{"formula": "AsB4Ba3C4Fe2P", "sg": "Aea2, orthorhombic", "xc": "DFT-r2SCAN", "net magnetic moment μ [μB per atom]": 0.00}
{"formula": "VCuSi2", "sg": "C2", "xc": "DFT-r2SCAN", "net magnetic moment μ [μB per atom]": 0.00}
{"formula": "Cu4Si3", "sg": "R-3m, rhombohedral", "xc": "DFT-r2SCAN", "net magnetic moment μ [μB per atom]": 0.00}
{"formula": "NiMo2O7", "sg": "P-1", "xc": "r2SCAN+U+rVV10", "remark": "the magnetic order is undecided", "net magnetic moment μ [μB per atom]": 0.00}
{"formula": "Fe11O20Ti4", "sg": "C2/c, monoclinic", "xc": "r2SCAN+U", "net magnetic moment μ [μB per atom]": 1.03}
{"formula": "NiRb2Se3", "sg": "C2/m, monoclinic", "xc": "DFT-r2SCAN", "net magnetic moment μ [μB per atom]": 0.00}
{"formula": "GeTe4Tm2", "sg": "Pnma, orthorhombic", "xc": "r2SCAN+rVV10", "remark": "4f moments left out", "net magnetic moment μ [μB per atom]": 0.00}
{"formula": "ordered W1.5Mo1.5Co2BeC", "sg": "F-43m, cubic", "xc": "DFT-r2SCAN", "net magnetic moment μ [μB per atom]": 0.00}